DFT results

[r2SCAN+rVV10 shifted to the HSE06 gap] Rb3CePu2S6 in C2/m: theoretical absorption onset energy minus bandgap = 0.16 eV
[r2SCAN+U shifted to the HSE06 gap] CoP2O7 in P2_1: theoretical absorption onset energy minus bandgap = 0.03 eV, lowest photon energy with direct absorption coefficient α_dir ≥ 10 μm⁻¹ = 2.61 eV, absorption coefficient at 589 nm from direct transitions = 0.00 per μm, photovoltaic efficiency limit of a 0.5 μm film from direct optical transitions = 13.0 %